First-principles data

tetragonal ScGa$_{2}$Al$_{3}$ (#123) by DFT-r2SCAN → hyperbolic bandwidth 0.00 eV, C* value in CIELAB colour space 2, CIELAB lightness 87, a* (+ red, − green) 1, CIELAB b* -2, minimum plasma frequency over polarization directions 4.56 eV
Ba2MgUO6 (Fm-3m) by DFT-r2SCAN → crystallographic density D$_{x}$ 7.12 g/cm3, decomposition energy ΔE$_{d}$ (compound minus competing phases) -18 meV per atom, cohesive energy per atom 6.14 eV/atom
hexagonal La$_{2}$O$_{2}$S by DD-r²SCANH with spin-orbit coupling → DD-r2SCANH minimum direct gap minus fundamental gap 0.32 eV
orthorhombic LaMg$_{2}$NiIn$_{2}$ (#63) by DFT-r2SCAN → crystallographic density D$_{x}$ 5.73 g/cm3, cohesive energy per atom 3.18 eV/atom, DOS at the Fermi level 0.424 per eV per atom
tetragonal MgGa$_{2}$SiN$_{4}$ (#121) by DFT-r2SCAN → heat of formation -0.98 eV/atom
beta1-PdZn by phonons alone in r²SCAN, at 300 K → electron λ$_{mfp}$ (300 K, r2SCAN) 30.9 nm
tetragonal NdPt$_{2}$B$_{2}$C (#139) by r²SCAN+rVV10 → volume 13.1 Å³/atom
tetragonal AlPS$_{4}$ (#112) by DFT-HSE06 → calculated minimum vertical gap between the valence and conduction bands 4.14 eV
hexagonal Ca$_{2}$Mg$_{3}$Cd (#194) by DFT-r2SCAN → crystallographic density D$_{x}$ 2.73 g/cm3, decomposition energy ΔE$_{d}$ (compound minus competing phases) -13 meV per atom, cohesive energy per atom 1.95 eV/atom, DOS at the Fermi level 0.54 per eV per atom
NaNbSe2 (P63/mmc), carriers: electrons by a model fitted to full electron-phonon transport (PBEsol, on bands fitted to HSE06's) → n-type PF_max (averaged over directions, model fitted to full electron-phonon matrix elements) 40 μW/(cm K²)
orthorhombic LiMnO$_{4}$ (#63) by DFT-r2SCAN → heat of formation -1.50 eV/atom
orthorhombic NaNH$_{2}$ (#59) by DFT-HSE06 → calculated band-gap energy 3.62 eV
rhombohedral KClO$_{3}$ (#160) by DFT-HSE06 → heat of formation -0.68 eV/atom; vs experiment: KClO3 (P21/m): formation enthalpy = -93.5 kcal/mol (298 K)
trigonal CaSnTeO$_{6}$ (#149) by DFT-r2SCAN → CBM effective mass 0.44 m_0
monoclinic Ta$_{3}$Ni$_{4}$P$_{4}$ (#6) by DFT-r2SCAN → volume 13.4 Å³/atom
hexagonal K$_{2}$Th$_{2}$P$_{3}$F (#187) by DFT-r2SCAN → static dielectric constant ε$_{0}$ 21.6
cubic Cs$_{2}$SiF$_{6}$ (#225), temperature: 300 by self-consistent phonons (a learned potential corrected by r²SCAN, on DFT's structure as the potential relaxed it when warm) → lowest temperature of dynamical stability from SCPH with an r2SCAN-corrected MLIP 0.0 K
tetragonal ZnGa$_{2}$ (#123) by DFT-r2SCAN → calculated band-gap energy 0.00 eV
tetragonal LiSrN (#131) by DFT-HSE06 → calculated minimum vertical gap between the valence and conduction bands 1.76 eV
Ge2ICl7 (R3) by the Bethe-Salpeter equation (on r²SCAN's bands) → BSE-calculated electron–hole binding energy of the lowest-lying spin-singlet exciton 1.916 eV, energy separation from S$_{1}$ to the first bright excitonic state 1061 meV, total oscillator strength of the lowest bright exciton 0.38 per nm³, f$_{osc}$ (first bright exciton, optimal polarization) 0.6 per nm³, energy of the lowest singlet exciton relative to the lowest triplet 477.7 meV
alabandite (MnS) by DFT-HSE06 → net magnetic moment μ 0.00 Bohr magnetons per atom
chalcopyrite InAlAs$_{2}$ by DFT-r2SCAN → clamped-ion dielectric permittivity ε(∞) 9.80
tetragonal LiLaSb$_{2}$ (#129) by DFT-PBEsol → electrical resistivity due to phonon scattering at 300 K along the least resistive direction 20.65 micro-ohm cm, ratio of the largest to the smallest principal resistivity 15.90, resistivity due to phonon scattering at 77 K, calculated with Ziman's formula 5.93 micro-ohm cm, phonon-limited temperature coefficient of resistivity α (300 K) 0.35 % per K, electron mean free time in the Drude model at 300 K 9.3 fs, plasma frequency (PBEsol) 4.18 eV
half-Heusler LiAlSi by a calculation of effective masses (r²SCAN on HSE06's structure, without spin-orbit coupling) → m$_{h}$* along the lightest direction 0.25 m_0, largest principal effective mass of holes 0.25 m_0, separation ΔE between the top valence band and the next lower band at the hole band edge 0.00 eV, smallest splitting between the lowest and next conduction bands near the conduction band minimum 0.81 eV, minimum energy spacing between the highest and second-highest valence bands near the band edge 0.00 eV, energy of the lowest opposite-spin conduction state above the conduction band minimum 0.00 eV